r²SCAN run on Sr3Au4Sn7 [C2/m, #12] finished: elastic constant C11 = 99.3 GPa, elastic constant C12 = 36.6 GPa, elastic constant C13 = 48.1 GPa, elastic constant C22 = 92.6 GPa, elastic constant C23 = 57.3 GPa, elastic constant C33 = 70.3 GPa
r²SCAN+rVV10 run on gamma′-GaSe [R-3m] finished: elastic constant C11 = 100 GPa, elastic constant C12 = 27.5 GPa, elastic constant C13 = 10.0 GPa, elastic constant C33 = 34.8 GPa, elastic constant C44 = 9.9 GPa, elastic constant C14 = 0.3 GPa
r²SCAN+rVV10 run on C12H8O2S [P21] finished: elastic constant C11 = 23.9 GPa, elastic constant C12 = 3.4 GPa, elastic constant C13 = 11.7 GPa, elastic constant C22 = 14.4 GPa, elastic constant C23 = 7.0 GPa, elastic constant C33 = 21.2 GPa
r²SCAN+rVV10 run on GaAl2Sb3 [Cc, #9] finished: elastic constant C44 = 29.4 GPa, elastic constant C55 = 29.2 GPa, elastic constant C66 = 35.5 GPa, elastic constant C15 = 9.0 GPa, elastic constant C25 = -8.9 GPa, elastic constant C35 = 0.0 GPa